First-principles data

compound  space group  case  functional  remark  result  observed
trigonal Sn$_3$VS$_7$Se  P3m1  -2% (0001) biaxial strain  rev-vdW-DF2  -  net spin moment 0.09 Bohr magnetons per atom  -
Ta5TiC3Si3  Cm  -  PBE  -  theoretical band gap 0.00 eV  -
rhombohedral Ce$_2$Zn$_{17}$ intermetallic  R-3m  -  PBE  -  max. atomic spin moment m$_s$ 0.712 μ_B  -
pyrite-type RuS2  Pa-3  -  r²SCAN  -  theoretical band gap 0.90 eV  band gap = 1.3 eV
orthorhombic cadmium magnesium telluride CdMgTe$_2$  Pmmm  at the lattice parameters of CdMnTe$_2$  PW91  doubtful  electronic density of states near the Fermi level (within about 0.4 eV) 0.207 states/eV per atom  -
tetragonal Sn$_2$GeC  P-4m2  -2% (001) biaxial strain  PBEsol  -  mean atomic volume 21.2 Å³/atom  -
monoclinic molybdenum sulfide MoS$_3$  P2$_1$/m  -  rVV10  -  average distance from the S site to the atoms in its nearest-neighbour shell 2.291 Å  -
PdSe2  Pa-3  -2% uniaxial strain along [111]  PBEsol  -  cell length a 6.143 Å; density 7.577 g/cc; average nearest-neighbor distance 2.489 Å; shortest Pd–neighbor distance in the first coordination shell 2.551 Å; first-shell Pd bond distance (max.) 2.584 Å; mean lateral strain ε$_{lat}$ 0.749 %  unstrained PdSe2 (distorted pyrite-type orthorhombic, Pbca): density = 6.77 g/cm³